crystal, case, theory, remark, result
dissociation of adsorbed SiClN(CH3)2 into SiN(CH3)2* and Cl* on Si-terminated CoSi2(111), -, harmonic transition-state theory on optB88-vdW//rev-vdW-DF2, the same calculation in rev-vdW-DF2 missed its lab check on barriers; no saddle was found on the path, "log10 k_fwd (s⁻¹) at 200 °C 7.7; log10 k_fwd (s⁻¹) at 300 °C 9.0; log10 k_fwd (s⁻¹) at 400 °C 10.0; log10 of the reverse rate constant in s⁻¹ at 300 °C, per site at unit coverages 11.7"
reaction Ti(CH3)2Cp2* → Ti(cyclo[CCHCHCHCH])(CH3)2(Cp)* + H* on Si-terminated C54-TiSi2(111), -, harmonic transition-state theory on rev-vdW-DF2, this method missed its lab check on barriers, "log10 k_fwd (s⁻¹) at 200 °C 2.2; log10 k_fwd (s⁻¹) at 300 °C 3.8; log10 k_fwd (s⁻¹) at 400 °C 4.9; log10 of the reverse rate constant in s⁻¹ at 300 °C, per site at unit coverages 1.1; log10 of the reactive uptake coefficient per gas-surface collision at T = 300 °C -8.1"
"detachment of acac from SiH in SiHOC(CH3)(CHC(CH3)(O))* on Ir(211), with both fragments remaining adsorbed", acac: acetylacetonate, harmonic transition-state theory on optB88-vdW//rev-vdW-DF2, the same calculation in rev-vdW-DF2 missed its lab check on barriers, "log10 k_fwd (s⁻¹) at 200 °C 7.4; log10 k_fwd (s⁻¹) at 300 °C 8.4; log10 k_fwd (s⁻¹) at 400 °C 9.2; log10 of the reverse rate constant in s⁻¹ at 300 °C, per site at unit coverages 4.1"
the reaction CH3CH2OH* → CH3CH2O* + H* on Mo(110) precovered with 5.3 Br per nm², 1.12 nm² cell, harmonic transition-state theory on RPBE//rev-vdW-DF2, "the layer rearranges into a higher form than its reference, and a lower one may exist", "log10 k_fwd (s⁻¹) at 200 °C 6.1; log10 k_fwd (s⁻¹) at 300 °C 7.2; log10 k_fwd (s⁻¹) at 400 °C 8.0; log10 of the reverse rate constant in s⁻¹ at 300 °C, per site at unit coverages 1.3"
reaction O2* → 2 O* on Ru(0001) precovered with 1.3 chd per nm², "1.59 nm² cell, chd: 1,3-cyclohexadiene", harmonic transition-state theory on r2SCAN+rVV10//rev-vdW-DF2, the same calculation in rev-vdW-DF2 missed its lab check on clean surfaces' barriers; an adsorbed state may be short-lived; the search may have missed a lower arrangement of the layer; the saddle is mainly another motion than the bond's breaking, log10 k_fwd (s⁻¹) at 200 °C 12.6; log10 k_fwd (s⁻¹) at 300 °C 12.6; log10 k_fwd (s⁻¹) at 400 °C 12.6
reaction Co(EtCp)* + O* → Co(cyclo[C(CHCH3)CHCHCHCH])* + OH* on Co(0001), -, harmonic transition-state theory on RPBE//rev-vdW-DF2, -, "log10 of the forward rate constant in site⁻¹ s⁻¹ at 200 °C and unit coverages 1.2; log10 of the forward rate constant in site⁻¹ s⁻¹ at 300 °C and unit coverages 3.3; log10 of the forward rate constant in site⁻¹ s⁻¹ at 400 °C and unit coverages 4.9; log10 of the reverse rate constant in s⁻¹ at 300 °C, per site at unit coverages 13.1"
dissociation of adsorbed CH3OH into CH3O* and H* on Si-terminated NbSi2(10-12), -, harmonic transition-state theory on r2SCAN+rVV10//rev-vdW-DF2, the same calculation in rev-vdW-DF2 missed its lab check on barriers, "log10 k_fwd (s⁻¹) at 200 °C 9.9; log10 k_fwd (s⁻¹) at 300 °C 10.4; log10 k_fwd (s⁻¹) at 400 °C 10.7; log10 of the reverse rate constant in s⁻¹ at 300 °C, per site at unit coverages -2.4; log10 of the reactive uptake coefficient per gas-surface collision at T = 300 °C -0.5"
reaction SiHF3(a) → SiF3(a) + H(a) on RhSi(011) in the MnP structure with Si termination (axes b < a < c), -, harmonic transition-state theory on optB88-vdW//rev-vdW-DF2, the same calculation in rev-vdW-DF2 missed its lab check on barriers; the saddle is mainly another motion than the bond's breaking, "log10 k_fwd (s⁻¹) at 200 °C 11.1; log10 k_fwd (s⁻¹) at 300 °C 11.2; log10 k_fwd (s⁻¹) at 400 °C 11.2; log10 of the reverse rate constant in s⁻¹ at 300 °C, per site at unit coverages 4.2; log10 of the reactive uptake coefficient per gas-surface collision at T = 300 °C -1.4"
the reaction C2H4* → CH2CH* + H* on Al-terminated θ-CuAl2(001), -, harmonic transition-state theory on r2SCAN+rVV10//rev-vdW-DF2, the same calculation in rev-vdW-DF2 missed its lab check on barriers, "log10 k_fwd (s⁻¹) at 200 °C -2.1; log10 k_fwd (s⁻¹) at 300 °C 0.5; log10 k_fwd (s⁻¹) at 400 °C 2.4; log10 of the reverse rate constant in s⁻¹ at 300 °C, per site at unit coverages 1.6; log10 of the reactive uptake coefficient per gas-surface collision at T = 300 °C -3.9"
step Ta(CH3)3Cl2* + H* → Ta(CH3)3Cl* + HCl* on TaSi2(10-12) with Si termination, -, harmonic transition-state theory on optB88-vdW//rev-vdW-DF2, the same calculation in rev-vdW-DF2 missed its lab check on barriers, "log10 of the forward rate constant in site⁻¹ s⁻¹ at 200 °C and unit coverages -0.5; log10 of the forward rate constant in site⁻¹ s⁻¹ at 300 °C and unit coverages 1.9; log10 of the forward rate constant in site⁻¹ s⁻¹ at 400 °C and unit coverages 3.7; log10 of the reverse rate constant in s⁻¹ at 300 °C, per site at unit coverages 9.2"
reaction Mo((CH3)3CN)2(N(CH3)2)N* → Mo((CH3)3CN)2(N(CH3)2)* + N* on Mo/N-terminated β-Mo2N(001), -, harmonic transition-state theory on RPBE//rev-vdW-DF2, the program warned about an electronic state, "log10 k_fwd (s⁻¹) at 200 °C 4.1; log10 k_fwd (s⁻¹) at 300 °C 5.6; log10 k_fwd (s⁻¹) at 400 °C 6.8; log10 of the reverse rate constant in s⁻¹ at 300 °C, per site at unit coverages 3.7"
the reaction RuHCl(CO)3* + H* → RuCl(CO)3* + H2* on Al-terminated RuAl(100), -, harmonic transition-state theory on optB88-vdW//rev-vdW-DF2, the same calculation in rev-vdW-DF2 missed its lab check on barriers, "log10 of the forward rate constant in site⁻¹ s⁻¹ at 200 °C and unit coverages 0.0; log10 of the forward rate constant in site⁻¹ s⁻¹ at 300 °C and unit coverages 2.2; log10 of the forward rate constant in site⁻¹ s⁻¹ at 400 °C and unit coverages 3.7; log10 of the reverse rate constant in s⁻¹ at 300 °C, per site at unit coverages 2.9"
the reaction CO2* → CO* + O* on Rh(211) precovered with 15.0 O per nm², 1.07 nm² cell, harmonic transition-state theory on optB88-vdW//rev-vdW-DF2, "the same calculation in rev-vdW-DF2 missed its lab check on clean surfaces' barriers; the surface itself rearranges; the barrier may be too high, as the path starts above the reactants' lowest state; the layer rearranges into a higher form than its reference, and a lower one may exist; the search may have missed a lower arrangement of the layer", log10 k_fwd (s⁻¹) at 200 °C -17.3; log10 k_fwd (s⁻¹) at 300 °C -12.5; log10 k_fwd (s⁻¹) at 400 °C -9.1
reaction Ta(CH3)3Cl2* + Al(CH3)2* → Ta(CH3)3Cl* + Al(CH3)2Cl* on the Al-terminated Al3Ta(110) surface, -, harmonic transition-state theory on rev-vdW-DF2, "this method missed its lab check on barriers; an adsorbed state has a lower form, perhaps behind a barrier; only an estimate, as no saddle converged", log10 of the forward rate constant in site⁻¹ s⁻¹ at 200 °C and unit coverages 8.5; log10 of the forward rate constant in site⁻¹ s⁻¹ at 300 °C and unit coverages 9.2; log10 of the forward rate constant in site⁻¹ s⁻¹ at 400 °C and unit coverages 9.7
dissociation of SiIN(C(CH3)(NCH3))(CH3)* into Me-amd* and SiI* on Ru/Si-terminated RuSi(110) (CsCl structure), "Me-amd: N,N'-dimethylacetamidinate", harmonic transition-state theory on optB88-vdW//rev-vdW-DF2, the same calculation in rev-vdW-DF2 missed its lab check on barriers; the saddle has no imaginary mode on a rigid slab, "log10 k_fwd (s⁻¹) at 200 °C 7.0; log10 k_fwd (s⁻¹) at 300 °C 7.9; log10 k_fwd (s⁻¹) at 400 °C 8.6; log10 of the reverse rate constant in s⁻¹ at 300 °C, per site at unit coverages 11.9"
reaction MoH2Cp2* → MoH2(cyclo[CCHCHCHCH])(Cp)* + H* on Si-terminated tetragonal MoSi2(112), -, harmonic transition-state theory on RPBE//rev-vdW-DF2, "the surface itself rearranges; the barrier may be too low, as DFT didn't follow the whole path; a much lower path may exist", "log10 k_fwd (s⁻¹) at 200 °C -3.1; log10 k_fwd (s⁻¹) at 300 °C -0.4; log10 k_fwd (s⁻¹) at 400 °C 1.5; log10 of the reverse rate constant in s⁻¹ at 300 °C, per site at unit coverages -6.1; log10 of the reactive uptake coefficient per gas-surface collision at T = 300 °C -17.5"
"cleavage of adsorbed SiCl2N(C(CH3)(NCH3))(CH3) into surface-bound N,N'-dimethylacetamidinate and SiCl2 on the nickel-terminated (100) face of delta-Ni2Si (axes chosen so that b < a < c)", "Me-amd: N,N'-dimethylacetamidinate", harmonic transition-state theory on r2SCAN+rVV10//rev-vdW-DF2, the same calculation in rev-vdW-DF2 missed its lab check on barriers, "log10 k_fwd (s⁻¹) at 200 °C 8.8; log10 k_fwd (s⁻¹) at 300 °C 9.4; log10 k_fwd (s⁻¹) at 400 °C 9.8; log10 of the reverse rate constant in s⁻¹ at 300 °C, per site at unit coverages 9.5"
reaction Hf(NH)Cl4* + H* → Hf(NH)Cl3* + HCl* on the Hf/N-terminated HfN(100) surface, -, harmonic transition-state theory on rev-vdW-DF2, "this method missed its lab check on barriers; the program warned about an electronic state; only an estimate, as no saddle converged; a reactant or product has no intact minimum", log10 of the forward rate constant in site⁻¹ s⁻¹ at 200 °C and unit coverages -15.2; log10 of the forward rate constant in site⁻¹ s⁻¹ at 300 °C and unit coverages -10.2; log10 of the forward rate constant in site⁻¹ s⁻¹ at 400 °C and unit coverages -6.6
the reaction CH3CH2C* → CH3CHC* + H* on Si-terminated IrSi(011) (axes b < a < c), -, harmonic transition-state theory on optB88-vdW//rev-vdW-DF2, the same calculation in rev-vdW-DF2 missed its lab check on barriers, "log10 k_fwd (s⁻¹) at 200 °C 2.6; log10 k_fwd (s⁻¹) at 300 °C 4.4; log10 k_fwd (s⁻¹) at 400 °C 5.7; log10 of the reverse rate constant in s⁻¹ at 300 °C, per site at unit coverages 3.8"
reaction Zn(C2H5)(dmap)* → Zn(C2H5)* + dmap* on Cu(111), dmap: 1-dimethylamino-2-propoxide, harmonic transition-state theory on optB88-vdW//rev-vdW-DF2, the same calculation in rev-vdW-DF2 missed its lab check on barriers; DFT didn't follow the whole path, "log10 k_fwd (s⁻¹) at 200 °C 9.5; log10 k_fwd (s⁻¹) at 300 °C 10.1; log10 k_fwd (s⁻¹) at 400 °C 10.4; log10 of the reverse rate constant in s⁻¹ at 300 °C, per site at unit coverages 8.6; log10 of the reactive uptake coefficient per gas-surface collision at T = 300 °C 0.0"
the reaction CH2* → CH* + H* on Ni/Si-terminated NiSi(010) (axes b < a < c), -, harmonic transition-state theory on optB88-vdW//rev-vdW-DF2, the same calculation in rev-vdW-DF2 missed its lab check on barriers, "log10 k_fwd (s⁻¹) at 200 °C 4.6; log10 k_fwd (s⁻¹) at 300 °C 6.1; log10 k_fwd (s⁻¹) at 400 °C 7.1; log10 of the reverse rate constant in s⁻¹ at 300 °C, per site at unit coverages 7.2"
the reaction cyclo[CH(SiH)CHCHCHCH]* → (Cp)* + SiH* on Si-terminated ZrSi2(021) (axes c < a < b), -, harmonic transition-state theory on rev-vdW-DF2, this method missed its lab check on barriers, "log10 k_fwd (s⁻¹) at 200 °C 10.8; log10 k_fwd (s⁻¹) at 300 °C 11.4; log10 k_fwd (s⁻¹) at 400 °C 11.8; log10 of the reverse rate constant in s⁻¹ at 300 °C, per site at unit coverages 6.2"
reaction WH2Cp2* + H* → WH2(Cp)* + CpH* on W(110), -, harmonic transition-state theory on optB88-vdW//rev-vdW-DF2, "the same calculation in rev-vdW-DF2 missed its lab check on barriers; the barrier may be far too high, as the path may not begin at the reactant's lowest pose; only an estimate, as no saddle converged", "log10 of the forward rate constant in site⁻¹ s⁻¹ at 200 °C and unit coverages -4.5; log10 of the forward rate constant in site⁻¹ s⁻¹ at 300 °C and unit coverages -1.5; log10 of the forward rate constant in site⁻¹ s⁻¹ at 400 °C and unit coverages 0.7; log10 of the reverse rate constant in s⁻¹ at 300 °C, per site at unit coverages 1.2"